Computed values

SrAg2GaGe (I4mm, no. 107) | DFT (LDA) | near-Fermi-level density of states (DOS, window half-width ≈ 0.2 eV) 0.409 states/eV per atom
Hf2GeN (P6_3/mmc, no. 194), under biaxial strain of +2.4% in the (0001) plane | WC | near-Fermi-level density of states (DOS, window half-width ≈ 0.2 eV) 0.425 states/eV per atom
IrAgCu3 (Cm, no. 8), under biaxial strain of +2.4% in the (001) plane | DFT-r2SCAN | near-Fermi-level density of states (DOS, window half-width ≈ 0.2 eV) 0.548 states/eV per atom | E_strained − E_unstrained 16.15 meV per atom | half-trace of the in-plane stress tensor (compression negative) 7.488 GPa
SrCa2LiN (P4/mmm) | DFT-PBEsol | near-Fermi-level density of states (DOS, window half-width ≈ 0.2 eV) 0.718 states/eV per atom | polycrystalline shear modulus in the Voigt-Reuss-Hill approximation 23.88 GPa | Young's modulus (Voigt–Reuss–Hill average) 59.08 GPa | elastic stiffness coefficient c11 74.07 GPa | elastic stiffness coefficient c12 22.27 GPa | elastic stiffness coefficient c13 19.50 GPa
BaMnSi (P4/nmm, no. 129) | HSEsol | near-Fermi-level density of states (DOS, window half-width ≈ 0.2 eV) 0.424 states/eV per atom | electron spin polarization in an energy window around EF 7.01 % | highest spin moment of any atom 4.162 μ_B
Ta3Si4 (I4/mmm, no. 139) | WC | near-Fermi-level density of states (DOS, window half-width ≈ 0.2 eV) 0.416 states/eV per atom
Sn3S4Te2 (P3m1, no. 156) | sX-LDA | near-Fermi-level density of states (DOS, window half-width ≈ 0.2 eV) 0.206 states/eV per atom
MgLu2Zn (Fm-3m, no. 225) | DFT-PBEsol | near-Fermi-level density of states (DOS, window half-width ≈ 0.2 eV) 0.909 states/eV per atom | ⟨vF⟩ 3.106 10⁵ m/s | polycrystalline shear modulus in the Voigt-Reuss-Hill approximation 31.49 GPa | Young's modulus (Voigt–Reuss–Hill average) 79.98 GPa | elastic stiffness coefficient c11 77.86 GPa | elastic stiffness coefficient c12 47.89 GPa